Q: What does r2SCAN meta-GGA give for Na2ICl (space group R-3m)?
A: The magnetic moment is 0.00 μB per atom.

Task: estimate the GGA-PBEsol result for SnTb5Te4 (space group I4/m) (remark: 4f moments left out).
Answer: magnetic moment 0.00 μB per atom

Task: estimate the r2SCAN meta-GGA result for AcSrZn2 (space group Fm-3m).
Answer: magnetic moment 0.00 μB per atom

Q: What does DFT-LDA give for Zr3C2H (space group P-3m1)?
A: The magnetic moment is 0.00 μB per atom.

Task: estimate the r²SCAN+rVV10 result for Bi2La4Sn (space group I-42d).
Answer: magnetic moment 0.26 μB per atom

Task: estimate the r²SCAN+rVV10 result for Ga2SiS (space group P-4m2).
Answer: magnetic moment 0.00 μB per atom

Q: What does r²SCAN+rVV10 give for Cu2Se3Si (space group Imm2)?
A: The magnetic moment is 0.00 μB per atom.

Q: What does HSE06 hybrid DFT give for Lu2GeO5 (space group C2/c)?
A: The magnetic moment is 0.00 μB per atom.